Calculations on the etch reaction HfF4(s) + C2H6(g) → HfF3(C2H5)(g) + HF(g) of HfF₄ bulk phase (C2/c) with r²SCAN+rVV10 yield an overall reaction energy per atom removed of 5.07 eV.

With r²SCAN+rVV10, we obtain for the reaction Hf* + 4 F* + 3 CF3COOH(g) → Hf vacancy + HfF(CF3COO)3(g) + 3 HF(g) at a top Hf atom (originally bonded to 6 F) on HfF₄ (100) (1.52 nm^2 surface supercell) (remark: this method missed its lab check on which materials etch) an overall reaction energy per atom removed of 4.09 eV.

With RPBE//r²SCAN+rVV10, we obtain for the reaction Al* + 3 F* + 3 Hacac(g) → Al vacancy + Al(acac)3(g) + 3 HF(g) at a top Al atom (originally bonded to 5 F) on α-AlF₃ (11-20) (1.39 nm^2 surface supercell) (remark: r2SCAN+rVV10 missed its lab check on which materials etch) an overall reaction energy per atom removed of 2.03 eV.

With ωB97M-V//r²SCAN+rVV10, we obtain for the reaction Al* + 3 F* + H(Me2amd)(g) → Al vacancy + AlF2(Me2amd)(g) + HF(g) (Me2amd = N,N'-dimethylacetamidinate) at a top Al atom (originally bonded to 3 O and 3 F) on F-terminated α-Al₂O₃(0001) (15.3 F/nm²) (1.37 nm^2 surface supercell) (remark: r2SCAN+rVV10 missed its lab check on which materials etch) an overall reaction energy per atom removed of 4.27 eV.

With rev-vdW-DF2//r²SCAN+rVV10, we obtain for the reaction Hf* + 4 F* + Hacac(g) → Hf vacancy + HfF3(acac)(g) + HF(g) at a top Hf atom (originally bonded to 5 F and 1 O) on amorphous HfO2 with 6.7 F per nm² (1.19 nm² cell) (remark: r2SCAN+rVV10 missed its lab check on which materials etch; one patch of a glass that a learned potential made; the surface is metastable, as it has a lower form) an overall reaction energy per atom removed of 3.23 eV.

Calculations on the reaction Sc* + 3 F* + Al(CH3)3(g) → Sc vacancy + ScF2(CH3)(g) + AlF(CH3)2(g) at a top Sc atom (originally bonded to 6 F) on hexacoordinate site on the (100) face of ScF₃ (1.62 nm^2 surface supercell) with HSE06-D3(BJ)//r²SCAN+rVV10 (remark: r2SCAN+rVV10 missed its lab check on which materials etch; includes a rearrangement of the surface; the vacancy's form may be peculiar to r2SCAN+rVV10) yield an overall reaction energy per atom removed of 5.56 eV.

Calculations on the reaction Zn* + 2 F* + H2O(g) → Zn vacancy + ZnF(OH)(g) + HF(g) at a top Zn atom (originally bonded to 4 F and 1 O) on (10-10) surface of fluorinated wurtzite-type ZnO, 11.9 F atoms/nm² (1.34 nm^2 surface supercell) with RPBE//r²SCAN+rVV10 (remark: r2SCAN+rVV10 missed its lab check on which materials etch; the surface is metastable, as it has a lower form) yield an overall reaction energy per atom removed of 1.70 eV.

Calculations on the reaction Ni* + 2 Cl* + TMEDA(g) → NiCl2(TMEDA)(g) (TMEDA = tetramethylethylenediamine) at the added Ni atom (originally bonded to 4 Cl) on NiCl2(10-14) with one added NiCl2 unit (1.44 nm² cell) with ωB97M-V//r²SCAN+rVV10 (remark: not checked against measurements) yield an overall reaction energy per atom removed of -1.02 eV.

With RPBE//r²SCAN+rVV10, we obtain for the reaction In* + 3 F* + HI(g) → In vacancy + InF2I(g) + HF(g) at a top In atom (originally bonded to 6 F) on InF3(01-12) (1.17 nm² cell) (remark: r2SCAN+rVV10 missed its lab check on which materials etch) an overall reaction energy per atom removed of 2.35 eV.

Calculations on the reaction Zr* + 4 F* + 2 HCOOH(g) → Zr vacancy + ZrF2(HCOO)2(g) + 2 HF(g) at a top Zr atom (originally bonded to 6 F) on β-ZrF₄(-111) surface (1.80 nm^2 surface supercell) with HSE06-D3(BJ)//r²SCAN+rVV10 (remark: r2SCAN+rVV10 missed its lab check on which materials etch) yield an overall reaction energy per atom removed of 2.85 eV.

Calculations on the reaction Zr* + 4 F* + 2 H(Me2amd)(g) → Zr vacancy + ZrF2(Me2amd)2(g) + 2 HF(g) (Me2amd = N,N'-dimethylacetamidinate) at a top Zr atom (originally bonded to already come out onto the surface, 6.4 Å from its site, and has 6 F) on F-covered monoclinic ZrO₂(-111), 18.0 F atoms/nm² (on a reconstructed surface, cell area 1.33 nm²) with rev-vdW-DF2//r²SCAN+rVV10 (remark: r2SCAN+rVV10 missed its lab check on which materials etch; the surface has many rebuilt forms, and lower ones may exist; the surface is metastable, as it has a lower form) yield an overall reaction energy per atom removed of 2.89 eV.

With ωB97M-V//r²SCAN+rVV10, we obtain for the reaction La* + 3 F* + 2 CH3OH(g) → La vacancy + LaF(OCH3)2(g) + 2 HF(g) at a top La atom (originally bonded to 9 F) on LaF₃ (0001) (1.33 nm^2 surface supercell) (remark: r2SCAN+rVV10 missed its lab check on which materials etch) an overall reaction energy per atom removed of 7.79 eV.

Calculations on the reaction Ga* + 3 F* + CH4(g) → Ga vacancy + GaF2(CH3)(g) + HF(g) at a top Ga atom (originally bonded to 5 F) on GaF3(01-12) at its fivefold site (2.01 nm² cell) with RPBE//r²SCAN+rVV10 (remark: r2SCAN+rVV10 missed its lab check on which materials etch) yield an overall reaction energy per atom removed of 2.78 eV.